First-principles data

We ran HSE06 on r²SCAN geometries on a Ga atom (bonded to 4 O; 3.55 Å from the defect) at interstitial H (charge -1; as a hydroxyl; nearest metals Zn at 2.3 Å, Zn at 2.6 Å, Zn at 2.6 Å, In at 2.7 Å and Zn at 2.9 Å) in a-InGaZnO<sub>4</sub> (cooling rate 3 K/ps) (remark: such values missed their lab check; a learned potential made the glass; metals trap two of the electrons, and in HSE06 such forms are almost never as stable as charge +1; includes a lasting rearrangement of the glass) and found that its NQCC C_Q for Ga-71 is 18.4 MHz.